## monoclinic ZrO2 [P21/c], Pt on Zr's site, charge +2, spin 1, about C1 symmetry, nucleus: Zr with 7 O at 2.05 to 2.28 Å, 3.72 Å from the atom with the most spin
HSE06 hybrid DFT results
remark: hardly checked against measurements for such a metal; a lower, rearranged state exists; the isotropic part is numerically unsure by about 3 MHz; the isotropic part lacks core polarization
⁹¹Zr Fermi contact term A_iso: -6.22 MHz

## ordered Hf0.5Zr0.5O2 [Pc, monoclinic], nearest-neighbor Al(Zr)–N(O) pair, polar orthorhombic phase, Hf and Zr in alternate (001) planes, charge +3, spin 1/2, on the O site with 1 Hf and 2 Zr at a mean 2.11 Å, about C1 symmetry, nucleus: Zr with 7 O at 2.09 to 2.30 Å, 3.01 Å from the atom with the most spin
HSE06 hybrid DFT results
remark: the isotropic part is numerically unsure by about 3 MHz; the isotropic part lacks core polarization
⁹¹Zr Fermi contact term A_iso: -3.74 MHz